Calculated properties

## TlKO2 in R-3m, no. 166, hydrogen incorporated on the oxygen sublattice, substitution level 1/26
r²SCAN results
substitution energy: 3.18 eV

## ZnPt3Sr2Ge4 in C222, no. 21, indium incorporated on the germanium sublattice (site 3 of 3), substitution level 1/12
PBEsol results
substitution energy: 0.22 eV

## Ga3RuY in Pm-3m, no. 221, germanium incorporated on the gallium sublattice (14-fold site), substitution level 1/18
HSE06 results
substitution energy: -0.40 eV

## HgCd3Mg2Te6 in P-4m2, no. 115, beryllium incorporated on the magnesium sublattice, substitution level 1/8
PBEsol results
substitution energy: 1.24 eV

## InCu3BaS4 in Ama2, no. 40, cadmium incorporated on the indium sublattice, substitution level 1/4
PBEsol results
substitution energy: 0.33 eV

## Al3AgNi2 in P3m1, no. 156, copper incorporated on the nickel sublattice (6-fold site), substitution level 1/8
HSE06 results
substitution energy: 0.81 eV

## InZnTi4N2 in P-6m2, no. 187, carbon incorporated on the nitrogen sublattice, substitution level 1/8
PBEsol results
substitution energy: 1.83 eV

## Al5RhCa in P4/mmm, no. 123, lead incorporated on the aluminum sublattice (12-fold site), substitution level 1/20
PET-MAD-S 1.6 (machine-learned potential) results
substitution energy: 0.15 eV

## GaBiTeO6 in P312, no. 149, germanium incorporated on the gallium sublattice, substitution level 1/6
LDA results
remark: doubtful: it includes the strain energy of another functional's geometry
substitution energy: 1.78 eV

## Al3In3NP5 in P3m1, no. 156, gallium incorporated on the aluminum sublattice (site 1 of 3), substitution level 1/9
r²SCAN results
substitution energy: 0.48 eV

## SnLa4AsS2 in P2/m, no. 10, lead incorporated on the arsenic sublattice, substitution level 1/4
r2SCAN+SOC results
remark: doubtful: it includes the strain energy of another functional's geometry
substitution energy: 2.30 eV

## Zr5HfN6 in P-6m2, no. 187, lead incorporated on the zirconium sublattice (site 1 of 3), substitution level 1/20
vdW-DF-C09 results
remark: doubtful: it includes the strain energy of another functional's geometry
substitution energy: 7.28 eV

## AlAg in Fmm2, no. 42, gold incorporated on the silver sublattice (site 2 of 4), substitution level 1/12
HSE06 results
substitution energy: -0.66 eV

## CuAuO2 in I4122, Cd substituting for Au, 1 in 8
r2SCAN+SOC results
remark: doubtful: it includes the strain energy of another functional's geometry
substitution energy: -1.99 eV

## Pd4MoW in P4/mmm, no. 123, tantalum incorporated on the tungsten sublattice, substitution level 1/9
PBEsol results
remark: doubtful
substitution energy: -0.94 eV

## AgZnPO4 in I-4, Sn substituting for P, 1 in 5
SevenNet-0 (machine-learned potential) results
substitution energy: 4.97 eV